DFT results

PBEsol gives CaZnMnO4 in I4mm a density of 4.963 g/cm3, an average nearest-neighbour interatomic distance of 1.896 Å, a unit-cell edge length a of 3.642 Å, a length of lattice vector c of 11.32 Å and a mean first-shell distance at the Zn site of 1.925 Å.
PBE predicts that CuCoAl2 in P4/mmm has a density of 5.860 g/cm3, an average nearest-neighbour interatomic distance of 2.505 Å, a unit-cell edge length a of 2.893 Å, a length of lattice vector c of 5.974 Å and an avg. NN distance at the Cu site (8 neighbors) of 2.592 Å.
PBE predicts that In2GaSb3 in P3m1 has a density of 5.352 g/cm3, an average nearest-neighbour interatomic distance of 2.783 Å, a unit-cell edge length a of 4.597 Å, a length of lattice vector c of 11.27 Å and an avg. NN distance at the Sb site (4 neighbors) of 2.817 Å.
PBE gives LuAu2 in I4/mmm a density of 15.48 g/cm3, an average nearest-neighbour interatomic distance of 2.966 Å, a unit-cell edge length a of 3.689 Å, a length of lattice vector c of 8.969 Å and an avg. NN distance at the Au site (10 neighbors) of 3.005 Å. In the lab, it shows a = 3.623, c = 8.875 Å (MoSi2 type).
PBEsol gives Mg2ZrTiO6 in P4/mmm a density of 3.813 g/cm3, an average nearest-neighbour interatomic distance of 2.071 Å, a unit-cell edge length a of 3.965 Å, a length of lattice vector c of 7.858 Å and an avg. NN distance at the Mg site (12 neighbors) of 2.801 Å.
LDA predicts that titanium monosilicide (TiSi) in Cmmm (started as Amm2) has a density of 4.565 g/cm3, an average nearest-neighbour interatomic distance of 2.600 Å, a unit-cell edge length a of 3.583 Å, a cell parameter along the b axis of 4.093 Å, a length of lattice vector c of 3.767 Å and a shortest Ti nearest-neighbor distance of 2.600 Å. Experimentally, TiSi (FeB type, Pnma) has a density of 4.34 g/cm³.
PBE predicts that Pb2RuNbO6 in I4/m has a density of 8.967 g/cm3, an average nearest-neighbour interatomic distance of 2.146 Å, a unit-cell edge length a of 5.680 Å, a length of lattice vector c of 8.086 Å and an avg. NN distance at the Pb site (12 neighbors) of 2.850 Å.
PBEsol predicts that CaPb9Co2 in P6/mmm has a density of 10.21 g/cm3, an average nearest-neighbour interatomic distance of 2.940 Å, a unit-cell edge length a of 9.225 Å, a length of lattice vector c of 4.465 Å and a mean first-shell distance at the Pb site of 3.211 Å.
PBE predicts that HfNb3S4O4 in Cmmm has a density of 5.636 g/cm3, an average nearest-neighbour interatomic distance of 2.197 Å, a unit-cell edge length a of 6.798 Å, a cell parameter along the b axis of 8.650 Å, a length of lattice vector c of 6.508 Å and a mean first-shell distance at the Nb site of 2.072 Å.
PBEsol gives B2 HfRu in Pm-3m (-2% biaxial strain in the (110) plane) a density of 14.37 g/cm3, an average nearest-neighbour interatomic distance of 2.724 Å, a shortest Ru nearest-neighbour distance of 2.724 Å, a distance from ruthenium to the furthest atom in its first coordination sphere of 2.793 Å and a strain component in the direction normal to (110) of 1.710 %.
PBEsol gives zirconium orthosilicate (ZrSiO4) in P2 a density of 3.023 g/cm3, an average nearest-neighbour interatomic distance of 1.718 Å, a unit-cell edge length a of 5.611 Å, a cell parameter along the b axis of 5.785 Å, a length of lattice vector c of 9.430 Å and a conventional-cell β of 99.35 °. Experiment gives ZrSiO4 (zircon, I41/amd) a density of 4.69 g/cm³ (298 K).
PBE+D3(BJ) predicts that WSn3S8 in Imm2 has a density of 5.191 g/cm3, an average nearest-neighbour interatomic distance of 2.519 Å, a unit-cell edge length a of 3.478 Å, a cell parameter along the b axis of 23.49 Å, a length of lattice vector c of 6.239 Å and an avg. NN distance at the Sn site (6 neighbors) of 2.637 Å.
LDA predicts that Ge2SSe in R3m has a density of 5.293 g/cm3, an average nearest-neighbour interatomic distance of 2.600 Å, a unit-cell edge length a of 3.817 Å, a length of lattice vector c of 19.12 Å and an avg. NN distance at the Ge site (6 neighbors) of 2.725 Å.
PBE gives Pb4GeSe3Te2 in Cm a density of 7.398 g/cm3, an average nearest-neighbour interatomic distance of 2.941 Å, a unit-cell edge length a of 7.890 Å, a cell parameter along the b axis of 4.405 Å, a length of lattice vector c of 18.16 Å and a conventional-cell β of 97.64 °.
r²SCAN gives TaWSi2 in R-3m a density of 10.76 g/cm3, an average nearest-neighbour interatomic distance of 2.516 Å, a unit-cell edge length a of 3.594 Å, a length of lattice vector c of 17.42 Å and an avg. NN distance at the W site (6 neighbors) of 2.499 Å.
r²SCAN gives KI in Fm-3m a density of 3.091 g/cm3, an average nearest-neighbour interatomic distance of 3.546 Å, a unit-cell edge length a of 7.092 Å and an avg. NN distance at the K site (6 neighbors) of 3.546 Å. As measured, it has a density of 3.13 g/cm³ (cubic, specific gravity) and a = 7.05 Å (298 K).
PBEsol predicts that AlGaN2 in R-3m has a density of 5.849 g/cm3, an average nearest-neighbour interatomic distance of 2.055 Å, a unit-cell edge length a of 2.925 Å, a length of lattice vector c of 14.33 Å and an avg. NN distance at the Al site (6 neighbors) of 2.040 Å.
PBEsol predicts that In3GaSb2As2 in P3m1 has a density of 5.591 g/cm3, an average nearest-neighbour interatomic distance of 2.643 Å, a unit-cell edge length a of 4.376 Å, a length of lattice vector c of 14.46 Å and an avg. NN distance at the Sb site (4 neighbors) of 2.771 Å.
PBEsol predicts that Hf3ZrSe8 in Pmm2 has a density of 7.575 g/cm3, an average nearest-neighbour interatomic distance of 2.649 Å, a unit-cell edge length a of 4.565 Å, a cell parameter along the b axis of 9.117 Å, a length of lattice vector c of 6.629 Å and an avg. NN distance at the Se site (2 neighbors) of 2.653 Å.
PBE gives NbMo7 in Im-3m a density of 9.924 g/cm3, an average nearest-neighbour interatomic distance of 2.749 Å, a unit-cell edge length a of 6.348 Å and an avg. NN distance at the Mo site (8 neighbors) of 2.749 Å.
PBE gives Ba2OFCl in Cmme a density of 4.204 g/cm3, an average nearest-neighbour interatomic distance of 2.730 Å, a unit-cell edge length a of 6.239 Å, a cell parameter along the b axis of 13.96 Å, a length of lattice vector c of 6.260 Å and an avg. NN distance at the Ba site (4 neighbors) of 2.587 Å.
PBEsol gives InGaAlAs3 in Pmm2 a density of 4.924 g/cm3, an average nearest-neighbour interatomic distance of 2.493 Å, a unit-cell edge length a of 4.103 Å, a cell parameter along the b axis of 4.106 Å, a length of lattice vector c of 17.47 Å and an avg. NN distance at the As site (4 neighbors) of 2.518 Å.
PBEsol gives Hf4S5Se3 in Cm a density of 6.690 g/cm3, an average nearest-neighbour interatomic distance of 2.556 Å, a unit-cell edge length a of 12.60 Å, a cell parameter along the b axis of 7.295 Å, a length of lattice vector c of 7.331 Å and a conventional-cell β of 125.0 °.
PBE+D3(BJ) predicts that NbPtS2Se2 in P2/m has a density of 6.926 g/cm3, an average nearest-neighbour interatomic distance of 2.474 Å, a unit-cell edge length a of 5.634 Å, a cell parameter along the b axis of 3.541 Å, a length of lattice vector c of 6.138 Å and a conventional-cell β of 92.98 °.